Calculated properties

## C (Fd-3m), Zr on C's site, neutral, 1e20 defects/cm³
HSE06 (partly with r2SCAN force constants) + T-matrix and Boltzmann transport results
remark: the same calculation in r2SCAN missed its lab check; from a small supercell, whose images affect the defect strongly
mean phonon-defect scattering rate from the mass change alone (4 THz): 2.7 ns⁻¹
mean phonon-defect scattering rate from the mass change alone (6 THz): 29 ns⁻¹
mean phonon-defect scattering rate from the mass change alone (8 THz): 410 ns⁻¹
mean phonon-defect scattering rate from the mass change alone (12 THz): 160 ns⁻¹
mean phonon-defect scattering rate from the mass change alone (16 THz): 68 ns⁻¹
mean phonon-defect scattering rate from the mass change alone (24 THz): 75 ns⁻¹

## bare Ta(110), ordered monolayer of the phosphonic acid C4H11O3P (R-PO(OH)2 → RPO3H* + ½ H2, R = butyl)
optB88-vdW on rev-vdW-DF2 geometries results
remark: not checked against measurements; a small difference, which magnifies errors; at one density or more, a proton has passed between the heads, so the equation gives their average form
reaction energy per added molecule (on going from 4.35 to 5.21 per nm², negative if favourable): -2.2 eV

## amorphous Ga-Zn oxide (Ga:Zn = 5:1), O atom (neighbours Ga at 1.81 Å (which has 4 O), Ga at 1.85 Å (4 O), Zn at 1.99 Å (4 O)), defect-free, quenched sample 2
r2SCAN ΔSCF results
remark: not checked against measurements; a learned potential made the glass
core-level O 1s binding-energy shift (relative to its element's mean in the defect-free film): 0.18 eV

## gas-phase dissociation ZnH(OMe)⁺ → ZnH⁺ + OCH3
ωB97M-V//ωB97X-D3(BJ) results
remark: not checked against measurements
dissociation energy at 0 K: 2.16 eV

## aqueous Si-O scission with HCl as the etching species (SiF3-OSiH3 cluster for SiO2), 1 M pre-complexed etchant, +3 explicit H2O, associative route
r2SCAN-D4/SMD//B3LYP-D4 results
remark: this method missed its lab check; the change with temperature is unreliable
log10 of the Eyring rate per bond in s⁻¹ (80 °C, 1 mol/L of preassociated etchant): -0.3

## BHBr adsorbate on Mo(110)
RPBE//rev-vdW-DF2 results
remark: the same calculation in rev-vdW-DF2 missed its lab check
formation energy (against BH3(g), HBr(g) and H2(g)): -2.42 eV

## first transition state in the aqueous cleavage of the Si-N bond of Si(OSiH3)2(OH)-NHSiH3 (a cluster model of silicon oxynitride) by HF with H3O⁺, 3 further explicit waters, etchant at 1 mol/L, its parts already together, associative path; at this point: Si-F forms and H transfer
ωB97M-V/SMD//B3LYP-D4 results
Si-N Wiberg bond order (bond to the leaving group): 0.52
intrinsic atomic orbital charge on the central Si: 1.90 e
intrinsic atomic orbital charge on the leaving N: -0.94 e
Si-F Wiberg bond order (forming bond): 0.13

## unimolecular decomposition of RhCl3(g) to RhCl2(g) and Cl(g)
r2SCAN-D4//ωB97X-D3(BJ) results
remark: not checked against measurements; a ground state's spin is unsure
bond dissociation energy at 0 K: 2.32 eV

## an extra Ir atom in organosilicate glass (SiCOH) with two methyl groups to three Si, charge +1, Fermi level at mid-gap, mean over cells' lowest sites
r2SCAN+rVV10 on r2SCAN geometries results
remark: not checked against measurements; the glass is a bond-switching model
solution energy (against bulk Ir): 4.38 eV
solution energy (against a free Ir atom): -3.19 eV

## amorphous Si3N4 with 4.3 NH2 and 4.3 NH per nm², carrying the product of N-H* + MoOF4 → N-MoOF3* + HF, reaction MoOF3* + H2 → MoHOF2* + HF, 1.16 nm² cell, gas at 10 Pa
transition-state theory on rev-vdW-DF2//r2SCAN+rVV10 results
remark: not checked against measurements; an unconfirmed saddle; its edge-sharing tetrahedra may be unusually reactive; one patch of a glass that a learned potential made; the slab has a lower form; with estimated vibrations
log10 of the net rate per site in s⁻¹, ignoring competing reactions (150 °C): -14.3
log10 of the net rate per site in s⁻¹, ignoring competing reactions (250 °C): -10.8
log10 of the net rate per site in s⁻¹, ignoring competing reactions (350 °C): -8.4
log10 of the net rate per site in s⁻¹, ignoring competing reactions (450 °C): -6.7

## shorted MIM structure with TiC(001) plates and a (001)-oriented P4mm KNbO3 insulator, 17 cation planes thick, ending in NbO2, rock-salt TiC strained to fit the film, abrupt single-domain model
r2SCAN+rVV10 results
remark: not checked against measurements; the electrode is strained by up to 8.1%; carriers spilled into the film in r2SCAN+rVV10, so barriers and fields reflect a pinned band edge, not the interface
out-of-plane zero-field polarization of the structure in the film's middle: 30.3 μC/cm²

## clean Pt(111) surface, reaction Hf(NMe2)4 → Hf(NMe2)3* + NMe2* (Hf(NMe2)4 = tetrakis(dimethylamido)hafnium), slab cell with a surface area of 1.07 nm²
r2SCAN+rVV10 results
remark: this method missed its lab check on barriers; a higher saddle may lie on the way; crowded by its periodic images; its electronic state is in doubt
activation barrier (from the adsorbed state): 0.89 eV
transition-state energy (relative to the separated reactants): -3.38 eV

## clean alpha-phase Al2O3(0001) substrate after BCl3 adsorption, coverage 0.73 per nm², reacted: split into BCl2 (on Al and O) and Cl (on Al), 1 B-Cl bond opened
ωB97M-V//r2SCAN+rVV10 results
remark: not checked against measurements; other products may be lower
reactive adsorption energy from the gas (negative if exothermic): -2.93 eV

## wurtzite GaN with Lu on 8.33% of the cation sites, (0001) film at +3% biaxial strain, one quasi-random Ga44Lu4N48 cell, single domain
GGA-PBEsol results
remark: not checked against measurements
piezoelectric constant e33: 1.53 C/m²
piezoelectric constant e31: -0.23 C/m²
piezoelectric constant e15: -0.12 C/m²
piezoelectric constant e31,f of a clamped film: -0.74 C/m²

## a-InGaZnO4, O atom (bonded to 1 In, 1 Ga and 1 Zn at 1.84 to 2.08 Å), pristine structure from quench run 7
r2SCAN with semicore states results
remark: such values missed their lab check; a learned potential made the glass
quadrupole coupling C_Q of ¹⁷O: 3.89 MHz

## a-Si:H with C_H = 10 at.% (simulation cell: H12Si108), reaction Si-Si + NH3 → Si-NH2 + H-Si of one molecule with one Si-Si bond, at one representative 2.33 Å bond, attacked Si coordinated to 4 Si, leaving Si coordinated to 4 Si at 98°, 99° and 102° to that bond
r2SCAN+rVV10 results
remark: this method missed its lab check on reaction energies; a learned potential made the glass; other bonds change too; some cells of the glass have a lower form
free energy of reaction (each gas at 1 bar, 25 °C): 1.89 eV
free energy of reaction (each gas at 1 bar, 400 °C): 2.54 eV
free energy of reaction (each gas at 1 bar, 900 °C): 3.35 eV

## β-gallium sesquioxide, copper substituting for gallium, charge 0, spin 1, on the Ga site with 6 O at a mean 2.00 Å, about Cs symmetry, nucleus: Cu with 6 O at 1.94 to 2.05 Å, part of the defect and with the most spin
HSE results
net spin on the atom (in its Voronoi cell): 1.096 electrons
net s spin on the atom (in its PAW sphere): -0.007 electrons
net p spin on the atom (in its PAW sphere): -0.011 electrons
net d spin on the atom (in its PAW sphere): 1.122 electrons

## surface-hydroxylated m-HfO2(-111) (2.3 OH_t and 2.3 OH_br per nm²), C atom (in C12H27HfO3; bonded to 3 H and C; one of 9 alike) of the adsorbed product of the step O-H* + Hf(OtBu)4 → O-Hf(OtBu)3* + tBuOH, θ = 0.76 nm⁻²
r2SCAN on r2SCAN+rVV10 geometries results
remark: the product may have lower forms
Bader charge of C (ground state): 0.04 e
Bader charge of C (with the core hole, counting its charge): -1.08 e
adsorbate's gain of Bader electrons with the core hole (which overstates the charge transfer): 0.12
range of the initial-state C 1s shifts over the like atoms (highest less lowest): 0.34 eV

## polar orthorhombic (Pca21) HfO2 with Y on 6.25% of the cation sites and Nb on 6.25% of the cation sites, stress-free, one quasi-random Hf28Y2Nb2O64 cell
LDA results
remark: not checked against measurements
Hill bulk modulus: 232 GPa
Hill shear modulus: 116 GPa

## elemental ruthenium (P6_3/mmc, #194), adsorbed atomic Cl on the (0001) surface, unreconstructed vicinal (01-19) surface, alternating A and B steps, mean terrace width 10.5 Å, one Cl per 8.1 Å of step, Cl in an hcp site at the close-packed A step (square microfacet), bound to 2 step-edge and 1 terrace Ru atoms
GGA-PBEsol results
height above the unrelaxed step edge: 1.79 Å
offset from the unrelaxed step edge towards the lower terrace: -0.60 Å
shortest Cl-Ru distance: 2.41 Å

## ScF3(100), fivefold site, reaction ScBr2* + F* → Sc vacancy + ScFBr2(g) at a top Sc atom (originally bonded to 5 F), A = 1.62 nm² per surface cell
RPBE//r2SCAN+rVV10 results
remark: not checked against measurements; a state may be metastable; the vacancy's form may be peculiar to r2SCAN+rVV10
desorption energy of the etch product: 3.96 eV

## the reaction CHCHCC(C)O* + O* → CCHCC(C)O* + OH* on Ir(211)
harmonic transition-state theory on optB88-vdW//rev-vdW-DF2 results
remark: the same calculation in rev-vdW-DF2 missed its lab check on barriers
log10 of the forward rate constant in s⁻¹ (200 °C, per site at unit coverages): -8.2
log10 of the forward rate constant in s⁻¹ (300 °C, per site at unit coverages): -4.6
log10 of the forward rate constant in s⁻¹ (400 °C, per site at unit coverages): -2.0
log10 of the backward rate constant in s⁻¹ (300 °C, per site at unit coverages): -1.1

## h-BN-like bulk AlN (layers kept flat) with 33.3 cat.% Sc overall and alternating Sc-containing and Sc-free basal planes, supercell of Al32Sc16N48, σ_ij = 0 for all components
r2SCAN+rVV10 results
volume per cation site: 21.92 Å³
c/a ratio: 1.245

## gaseous AlCl(OtBu), name: (tert-butoxo)chloroaluminium
binary-encounter-Bethe (BEB) theory on Hartree-Fock orbitals with an ωB97M-V threshold results
remark: not checked against measurements
electron-impact ionization rate coefficient (Maxwellian electrons, kT = 2 eV): 4.5e-16 m³/s
electron-impact ionization rate coefficient (Maxwellian electrons, kT = 3 eV): 3.3e-15 m³/s
electron-impact ionization rate coefficient (Maxwellian electrons, kT = 5 eV): 2.2e-14 m³/s
electron-impact ionization rate coefficient (Maxwellian electrons, kT = 10 eV): 1.2e-13 m³/s

## gas-phase dissociation dmap → (CH3)2NCH2CHO + CH3, parent molecule: 1-dimethylamino-2-propoxyl radical
r2SCAN-D4//ωB97X-D3(BJ) results
remark: not checked against measurements
bond dissociation energy at 0 K: 0.63 eV

## anion dissociation (ZnHBr⁻ → ZnH + Br⁻, gas phase)
ωB97M-V//ωB97X-D3(BJ) results
remark: not checked against measurements
dissociation energy at 0 K: 1.13 eV

## the gas-phase dissociative ionization e⁻ + RhH2Cl → RhH2 + Cl⁺ + 2 e⁻
B2GP-PLYP-D3(BJ)//ωB97X-D3(BJ) results
remark: not checked against measurements; a species has a lower, rearranged form
thermochemical threshold energy at 0 K: 16.03 eV

## aqueous-phase [Bi(C6H5N3)(OH)(H2O)6]2+, distorted dodecahedral, singlet, ligand bound by 1 ring N, protonated at ring N; ligand, in any protonation state: benzotriazole
B3LYP-D4/C-PCM with no outer waters results
highest harmonic wavenumber: 3851 cm-1

## In-Ga-Zn oxide (amorphous, 2:2:1 metal atomic ratio), In atom (neighbours O at 2.10, 2.12, 2.13 and 2.19 Å; H at 1.81 Å; nearest metal Zn at 3.11 Å; 1.81 Å from the defect) at interstitial H (charge -1; as H on metal; nearest metals In at 1.8 Å, Ga at 1.9 Å, Zn at 3.3 Å, In at 3.4 Å and In at 3.4 Å)
LAK on r2SCAN geometries results
remark: such values missed their lab check, which had only other elements; a learned potential made the glass; usually not the lowest form at this charge; includes a lasting rearrangement of the glass; the sign means little, as η is near 1
quadrupole coupling C_Q of ¹¹⁵In: -66 MHz
field-gradient asymmetry η: 0.99

## otherwise H-covered Si(001)-2×1, reaction GeCl2(g) → GeCl2* (addition to dangling bonds; the Ge atom bridges the two sites) at the two atoms of one dimer (bare Si and bare Si), 2.36 nm² cell
rev-vdW-DF2//r2SCAN+rVV10 results
remark: r2SCAN+rVV10 missed its lab check on barriers; a barrierless path may exist; a lower path may exist
activation barrier (from the adsorbed state): 1.25 eV
transition-state energy (relative to the separated reactants): -0.85 eV
reverse barrier: 0.64 eV

## gas-phase reaction W(NEt2)5 → WH(NEt2)4 + EtN=CHMe
PBE0-D3(BJ) results
remark: not checked against measurements
reaction enthalpy at 298 K: 86.0 kJ/mol
reaction entropy at 298 K and 1 bar: 232 J/(mol K)

## alpha-quartz silicon(IV) oxide (P3_221, #154), nitrogen substituting for oxygen, lowest-energy structure taken separately for each charge
DD-r2SCAN results
remark: not checked against measurements
transition level above valence band (0/-1): 5.64 eV
pressure coefficient of the transition level's height above the valence band (0/-1): 9 meV/GPa
pressure coefficient of the transition level's depth below the conduction band (0/-1): 120 meV/GPa